According to HSE, Cs4HSeBr in I4mm has a theoretical minimum direct band gap of 2.99 eV and a theoretical energy gap including spin-orbit interaction of 2.90 eV.
According to HSE, CrTiTaO6 in P4_2nm has a theoretical minimum direct band gap of 3.64 eV and a theoretical energy gap including spin-orbit interaction of 3.57 eV.
At the HSE level, Na3MgCo2O6 in C2 shows a theoretical minimum direct band gap of 2.95 eV.
At the HSE level, Li3CrV4O8 in C2/m shows a theoretical minimum direct band gap of 0.96 eV.
At the HSE level, Ra2MgP2 in Cmc21 shows a theoretical minimum direct band gap of 1.43 eV, a theoretical energy gap including spin-orbit interaction of 1.39 eV and a theoretical minimum direct band gap with spin-orbit coupling of 1.39 eV.
According to HSE, KTlB2Cl8 in R-3 has a theoretical minimum direct band gap of 6.62 eV, a theoretical energy gap including spin-orbit interaction of 5.94 eV and a theoretical minimum direct band gap with spin-orbit coupling of 6.07 eV.
At the HSE level, sigma-nickel pyrophosphate in P2_1/c shows a theoretical minimum direct band gap of 5.54 eV.
At the HSE level, Cs2Cu2GeBr6 in C2/m shows a theoretical minimum direct band gap of 2.30 eV and a theoretical energy gap including spin-orbit interaction of 2.02 eV.
According to HSE, IrPTe in P2_13 has a theoretical minimum direct band gap of 2.24 eV, a theoretical energy gap including spin-orbit interaction of 1.46 eV and a theoretical minimum direct band gap with spin-orbit coupling of 2.13 eV.
According to HSE, TaMoS4 in Cm has a theoretical minimum direct band gap of 0.75 eV.
According to HSE, CoSn2O5 in Cmcm has a theoretical minimum direct band gap of 2.42 eV and a theoretical energy gap including spin-orbit interaction of 2.28 eV.
According to r²SCAN, Li2Tl2NpS4 in C2/m has a theoretical minimum direct band gap of 1.13 eV and a theoretical energy gap including spin-orbit interaction of 0.95 eV.
According to HSE, CsS3 in P-1 has a theoretical minimum direct band gap of 2.49 eV and a theoretical energy gap including spin-orbit interaction of 2.40 eV.
At the HSE level, manganese niobate (MnNb2O6) in C2/m shows a theoretical minimum direct band gap of 3.84 eV.
At the HSE level, CsRbPdF4 in Pmmm shows a theoretical minimum direct band gap of 3.98 eV and a theoretical energy gap including spin-orbit interaction of 3.94 eV.
At the HSE level, AgVF6 in R-3m shows a theoretical minimum direct band gap of 3.00 eV, a theoretical energy gap including spin-orbit interaction of 2.78 eV and a theoretical minimum direct band gap with spin-orbit coupling of 2.80 eV.
According to HSE, Cs3InCl4 in Cmcm has a theoretical minimum direct band gap of 4.19 eV and a theoretical energy gap including spin-orbit interaction of 3.93 eV.
At the r²SCAN level, In2Ga3P3S3 in Pmm2 shows a theoretical minimum direct band gap of 1.57 eV.
According to r²SCAN+U, Rb2ZnNp3O12 in C2/m has a theoretical minimum direct band gap of 1.47 eV and a theoretical energy gap including spin-orbit interaction of 1.05 eV.
According to r²SCAN+rVV10, Ba3PrInS6 in R-3c (remark: 4f levels left out) has a theoretical minimum direct band gap of 2.83 eV.
At the r²SCAN+rVV10 level, K2CeU2Se6 in C2/m shows a theoretical minimum direct band gap of 0.13 eV and a theoretical energy gap including spin-orbit interaction of 0.07 eV.
According to r²SCAN+U, Cs2KVF6 in R-3m has a theoretical minimum direct band gap of 1.90 eV.
According to HSE, Rb2Mg3PaF12 in R-3m has a theoretical minimum direct band gap of 3.56 eV.
At the HSE level, CsRbP3 in Fmmm shows a theoretical minimum direct band gap of 1.39 eV and a theoretical energy gap including spin-orbit interaction of 1.34 eV.